α-Al$_{2}$O$_{3}$ (0001) (hydroxylated, bridging OH: 15.3 nm⁻²), Hf atom (in C6H16HfN2; bonded to 2 N, and to 3 O of the surface) of the adsorbed product of the step O-H* + O-Hf(NEtMe)3* → (O)2Hf(NEtMe)2* + HNEtMe (earlier: Hf(NEtMe)4 binds at O-H and loses NEtMe as HNEtMe), coverage 0.73 per nm²; PBEsol ΔSCF on r2SCAN+rVV10 geometries (remark: its lab check passed, but had no case like this; its calibration, in a metal, may not carry over; the product may have lower forms; less sure for a transition metal in a compound); Hf 4f7/2 XPS peak position on a binding-energy scale zeroed at the adsorbate-free surface's vacuum level and calibrated with one measured line 19.42 eV
hydroxylated m-ZrO$_{2}$(-111) slab carrying 4.5 bridging OH per nm², reaction [C5H13O2Si]* + HfCl4 → Cl* + [C5H13O2Si]HfCl3* at a full inhibitor layer of trimethoxy(propyl)silane (bound by Si(nPr)(OMe)3 + H* → SiC5H13O2* + CH4O; 2.3 per nm²), 1.33 nm² cell, gas at 10 Pa; transition-state theory on ωB97M-V//r2SCAN+rVV10 (remark: not checked against measurements; from a constrained structure, not a true saddle; in the adsorbed product the ligand only bridges to the surface; other bonds change too; the constraint may raise the top; the product can fall back, so it assumes a further step that takes 1 s; with estimated vibrations); log10(r$_{net}$ / s⁻¹) per site at 150 °C, competing reactions neglected -9.4; log10(r$_{net}$ / s⁻¹) per site at 250 °C, competing reactions neglected -10.3; log10(r$_{net}$ / s⁻¹) per site at 350 °C, competing reactions neglected -11.0
Si-terminated hexagonal MoSi$_{2}$(10-11) with adsorbed C$_{2}$H$_{5}$; RPBE//rev-vdW-DF2 (remark: the same calculation in rev-vdW-DF2 missed its lab check); formation energy referenced to gas-phase CH$_{4}$ and H$_{2}$ 1.21 eV
amorphous-phase InGaZnO$_{4}$, Zn atom (with a share of the trapped electrons; neighbours O at 1.99, 2.04, 2.04 and 2.19 Å; nearest metal In at 2.67 Å; 2.19 Å from the defect) at an O vacancy holding one H (charge -1; as H on metal; the missing O was bonded to 2 In, 1 Ga and 1 Zn; nearest metals In at 2.1 Å, Ga at 2.1 Å, Zn at 2.2 Å, In at 2.3 Å and Zn at 3.3 Å); LAK ΔSCF on r2SCAN geometries (remark: not checked against measurements; a learned potential made the glass; it may ionize in a larger cell; metals trap two of the electrons, and in HSE06 such forms are almost never as stable as charge +1; without the cell's charged background, about 0.2 eV higher per unit of positive charge); Zn 2p XPS binding energy shift vs. the mean over Zn atoms in the defect-free film -0.46 eV
β-Si$_{3}$N$_{4}$, silicon-site platinum, charge +1, spin 1/2, about Cs symmetry, nucleus: N with 2 Si at 1.72 to 1.74 Å and 1 Pt at 1.96 Å, 1.96 Å from the atom with the most spin, mean of 2 alike; PBEsol on HSE06 geometries; a$_{iso}$(¹⁴N) 3.22 MHz; b(¹⁴N) in A∥ = a + 2b 6.65 MHz; ¹⁴N quadrupole coupling constant e²qQ/h 3.28 MHz; spin density integrated over the atom's Voronoi cell 0.123 electrons
Mo on Ta's site in amorphous Ta4N5, mean over sites; RPBE on r2SCAN geometries (remark: not checked against measurements; a learned potential made the glass; sites were chosen for an easy hop of the host's atom); energy gained on bringing a Ta vacancy from far away to a neighbouring site -0.28 eV
Ge (Fd-3m), in compression along [111], other stresses relaxed; RPBE (remark: not checked against measurements); ideal strength in compression (first peak of true stress vs. strain) 16.8 GPa; compressive engineering strain at peak stress 16 %
W(CO)$_{6}$ adsorbed at the bare (100) face of cubic TaN, distorted, coverage 0.65 per nm², intact; r2SCAN+rVV10 (remark: a lower magnetic state wasn't used; the thin slab distorts; the surface is metastable, as it has a lower form); Q$_{Bader}$(adsorbate), net -2.51 e; work function change upon adsorption 0.90 eV
amorphous oxide with a metal composition of In:Ga:Zn = 2:1:3, Zn atom (neighbours O at 1.89, 1.94 and 1.96 Å; nearest metal In at 2.97 Å; 1.82 Å from the defect) at an O vacancy (charge +1; the missing O was bonded to 2 In and 2 Zn; nearest metals In at 1.8 Å, Zn at 1.8 Å, Zn at 2.4 Å, In at 2.4 Å and Zn at 3.7 Å); r2SCAN (remark: not checked against measurements; a learned potential made the glass; it may ionize in a larger cell; the isotropic part lacks core polarization; this form is never the stable one in HSE06); isotropic ⁶⁷Zn hyperfine coupling constant 70.3 MHz; zinc-67 principal hyperfine parameter A of smallest magnitude 61.6 MHz; principal value of A(⁶⁷Zn) with the second-largest magnitude 63.6 MHz; principal ⁶⁷Zn HFCC (largest in magnitude) 85.9 MHz
TiN (100), bare, reaction CoCp(CO)2 → Co(CO)2* + C5H5* (CoCp(CO)2 = dicarbonyl(cyclopentadienyl)cobalt), 1.16 nm² cell, gas at 10 Pa; transition-state theory on r2SCAN+rVV10 (remark: this method missed its lab check on sticking probabilities; a higher saddle may lie on the way; a lower path may exist; the saddle may be that of another motion); log10 of the reverse rate constant in s⁻¹ at 250 °C 11.9
one Rh atom on free-standing monolayer 1H-NbS2 with one S vacancy in the upper face; rev-vdW-DF2 (remark: the same calculation in r2SCAN+rVV10 missed its lab check); adsorption energy at the most stable site, relative to the isolated atom (positive = bound) 5.41 eV; transition-state energy for penetration relative to the free atom -3.77 eV; energy of the Rh atom at its global minimum site, bulk Rh as reference 0.70 eV; formation energy of the pass-through transition state, referenced to bulk Rh 2.34 eV; energy at the most stable site relative to an adatom on the pristine sheet -0.51 eV; energy relative to an adatom on the pristine sheet at the transition state for passing through 1.13 eV
amorphous oxide with a metal composition of In:Ga:Zn = 1:1:2, O atom (bonded to 1 In and 3 Zn; 3.09 Å from the defect) at an O vacancy holding two H (charge +2; as one H on metal and a hydroxyl; the missing O was bonded to 2 In and 2 Zn; nearest metals In at 2.0 Å, Zn at 2.5 Å, In at 2.8 Å, Zn at 3.1 Å and Zn at 3.5 Å); HSE06 on r2SCAN geometries (remark: such values missed their lab check; a learned potential made the glass); ¹⁷O NMR quadrupolar coupling parameter C_Q -3.40 MHz
GaF$_{3}$(s) (R-3c), etch reaction GaF3(s) + 2 Hacac(g) → GaF(acac)2(g) + 2 HF(g); HSE06-D3(BJ)//r2SCAN+rVV10 (remark: only r2SCAN+rVV10 has a lab check's verdict); energy of the overall reaction per atom removed 1.47 eV
m-HfO$_{2}$ (-101) slab in vacuum (P21/c, 8 cation layers), with 3 × (O replaced by NH) on each face per 35 Å² cell; r2SCAN+rVV10 (remark: not checked against measurements); out-of-plane distance between metal-ion layers 1 and 2, numbered from each free surface and averaged over the two 1.559 angstrom; out-of-plane distance between metal-ion layers 2 and 3, numbered from each free surface and averaged over the two 2.011 angstrom; out-of-plane distance between metal-ion layers 3 and 4, numbered from each free surface and averaged over the two 2.002 angstrom; out-of-plane distance between metal-ion layers 4 and 5, numbered from each free surface and averaged over the two 1.986 angstrom
hydrogen interstitial near the heterointerface of an amorphous HfO$_{2}$ film on amorphous Al$_{2}$O$_{3}$, 2.3 Å into the amorphous HfO2 from interface 2, bonded to 1 O at charge +1, bonded to 2 Hf at charge -1; HSE06 (remark: one site in one model; the H stays a proton, with its electrons on the stack's own atoms; its depth differs with its charge; this method missed its lab check); effective correlation energy U (negative for negative-U behavior), charge state 0 -2.57 eV
dmbd adsorbed on Ru(10-15), dmbd: 2,3-dimethylbutadiene; r2SCAN+rVV10//rev-vdW-DF2 (remark: the same calculation in rev-vdW-DF2 missed its lab check); ΔE$_{ads}$ (negative for stable adsorption) -3.59 eV; formation energy referenced to gas-phase CH$_{4}$ and H$_{2}$ 2.93 eV
HfO$_{2}$:Cd (Pca2₁, 9.38% cation-site substitution, 4.69% of O sites vacant for charge balance), stress-free, one quasi-random Hf29Cd3O61 cell, uniform polarization reversal with oxygen crossing the cation planes, through Pbcm; r2SCAN+rVV10 (remark: this method missed its lab check; includes an atom's hop to another site; real films switch at far lower fields); intrinsic coercive field for forward switching, from the steepest slope of the energy path 17.7 MV/cm; E$_{c}$,int from the path's maximum slope, backward direction 16.9 MV/cm
a Si dangling bond (backed by two N and one O) with added F near the interface of Si4O5N2 on Si(001), 4.1 Å into the amorphous Si4O5N2 from interface 1; r2SCAN (remark: one site in one model; the site was built around H, so may be tight; a lower structure may be missing; not checked against measurements); energy required to remove the F atom to a free neutral atom at fixed defect charge 0 5.60 eV; E$_{b}$ vs. free F atom (E$_{F}$ = E$_{V}$ of Si, positive if bound) 5.60 eV; energy gained on binding a free fluorine atom when the Fermi level lies at silicon mid-gap 5.60 eV; E$_{b}$ vs. free F atom (E$_{F}$ = E$_{C}$ of Si, positive if bound) 5.60 eV
gaseous NsBu2, name: di-sec-butylaminyl radical; CCSD(T)//ωB97X-D3(BJ) (remark: not checked against measurements; spin-contaminated); ionisation energy (vertical) 8.69 eV
wurtzite Al0.67Sc0.33N with Hf on 12.5% of the cation sites and compensating vacancies on 4.17% of the cation sites, stress-free, one quasi-random Al24Sc16Hf6N48 cell; PBEsol (remark: not checked against measurements); a lattice parameter 3.404 angstrom; c 4.709 angstrom
amorphous oxide with a metal composition of In:Ga:Zn = 4:2:3, O atom (bonded to 3 In and 1 Ga; 2.66 Å from the defect) at an O vacancy holding one H (charge -1; as H on metal; the missing O was bonded to 3 In and 1 Zn; nearest metals In at 2.2 Å, In at 2.2 Å, Zn at 2.3 Å, In at 2.3 Å and Ga at 3.2 Å); LAK on r2SCAN geometries (remark: such values missed their lab check; a learned potential made the glass; it may ionize in a larger cell; metals trap two of the electrons, and in HSE06 such forms are almost never as stable as charge +1); ¹⁷O NMR quadrupolar coupling parameter C_Q 1.55 MHz
CsCl-type LiAg (Pm-3m), r2SCAN structure; HSE06 + Boltzmann transport with a constant mean free path (remark: the same calculation in r2SCAN missed its lab check); ordinary R$_{H}$ (295 K, B → 0) -1.18 ×10⁻¹⁰ m³/C
c-Si, fluorine interstitial, charge -1; PBEsol; F–Si distance to the 4 nearest Si neighbors 2.32 angstrom; F–Si bond-stretching stiffness for each of the 4 Si atoms closest to F -0.7 eV/Å²; F–Si distance (5th to 10th nearest Si atoms) 2.75 angstrom; bond-stretching force constant k between F and its 5th through 10th closest Si atoms 1.0 eV/Å²
LaAlGe (I4$_{1}$md), r2SCAN structure; r2SCAN; ρ₀λ product along a (constant mean free path approximation) 103 ×10⁻¹⁶ Ω m²; ρλ along the c axis at constant λ 150 ×10⁻¹⁶ Ω m²; ρλ (constant λ, from direction-averaged σ) 115 ×10⁻¹⁶ Ω m²
OH-terminated amorphous SiO$_{2}$ (4.1 OH nm⁻²), reaction [C4H10O3P]* + Mo(CO)6 → [C4H10O3P]Mo(CO)5* + CO at a full inhibitor layer of butylphosphonic acid (bound by BuPO3H2 + OH* → PC4H10O3* + H2O; 3.4 per nm²), less one molecule per cell,, 1.45 nm² cell; r2SCAN+rVV10 (remark: not checked against measurements; one patch of a glass that a learned potential made; the slab has a lower form); E(adsorbed products) − E(separated reactants) -0.09 eV
4H-SiC (P6$_{3}$mc), complex of silicon-site phosphorus and a carbon interstitial, 4H polytype, charge 0, spin 1/2, on the hexagonal site of Si, about Cs symmetry, nucleus: Si with 4 C at 1.83 to 1.89 Å, 3.62 Å from the atom with the most spin, mean of 2 alike; HSE06 (remark: the isotropic part lacks core polarization); smallest-magnitude principal value of the ²⁹Si hyperfine tensor -12.0 MHz; ²⁹Si principal hyperfine coupling constant (intermediate in magnitude) -12.1 MHz; largest-magnitude principal component of A(²⁹Si) -15.0 MHz
oxygen vacancy near the a-ZrO$_{2}$/a-Al$_{2}$O$_{3}$ interface, 2.0 Å into the amorphous Al2O3 from interface 2, at a site bonded to 3 Al + 1 Zr; r2SCAN (remark: one site in one model; a metastable level in HSE06; includes a wider rearrangement of the stack; not converged with the cell's size; the same calculation in HSE06 missed its lab check); +1/0 trap level above the valence band edge of amorphous ZrO$_{2}$ 2.75 eV
reaction Ir(Me-amd)* + H* → Ir* + HMe-amd* on Si-terminated IrSi(011) (axes b < a < c), HMe-amd: N,N'-dimethylacetamidine, Me-amd: N,N'-dimethylacetamidinate; harmonic transition-state theory on optB88-vdW//rev-vdW-DF2 (remark: the same calculation in rev-vdW-DF2 missed its lab check on barriers; the saddle is only one stage's, and another may be higher; a lower minimum lies just before the saddle; DFT didn't follow the whole path); log10 of the forward rate constant in s⁻¹ at 200 °C, per site at unit coverages 2.6; log10 of the forward rate constant in s⁻¹ at 300 °C, per site at unit coverages 4.4; log10 of the forward rate constant in s⁻¹ at 400 °C, per site at unit coverages 5.6
CaZrO$_{3}$ with the perovskite structure, (001) film at 0% biaxial strain, space group Pnma; r2SCAN+rVV10 (remark: not checked against measurements); average distance from Ca to its bonded neighbors 2.438 angstrom; d$_{min}$ of Ca bonds 2.317 angstrom; ECN of Ca 6.3; maximum calcium offset with respect to its site in the ideal structure 0.31 angstrom; average distance from Zr to its bonded neighbors 2.098 angstrom; d$_{min}$ of Zr bonds 2.092 angstrom
wurtzite GaN (P63mc), Fe on Ga's site next to interstitial H, charge +1, C3v symmetry, local vibrational mode: the highest of 3, mainly a stretch of N-H; RPBE at r2SCAN's lattice; harmonic vibrational frequency 3367 cm⁻¹
reaction Ni(iPr-dad)* → Ni(CH3CH(CH2)NCHCHNCH(CH3)CH3)* + H* on Ni-terminated δ-Ni2Si(100) (axes b < a < c), iPr-dad: 1,4-diisopropyl-1,4-diazabutadiene; rev-vdW-DF2 (remark: this method puts whole depositions too far uphill); reaction energy relative to isolated adsorbed species, without coadsorbate interactions 0.69 eV
RuAl (Pm-3m), freestanding 1.12 nm (111) film, 13 atomic layers, both faces Al-terminated, with 6.5 H atoms/nm² adsorbed in an ordered layer on the top face, 300 K, current along [1-21]; r2SCAN (remark: not checked against measurements); width-normalised Sharvin conductance G$_{Sh}$/W 12.0 G₀/nm; ballistic conductance per unit area 0.831 ×10¹⁵ S/m²; ballistic conductance per unit area relative to bulk 0.607; σ/σ$_{bulk}$ in the constant relaxation time approximation with τ = τ$_{bulk}$ 0.331; ballistic conductance normalised by that of the bare film for the same transport direction 1.14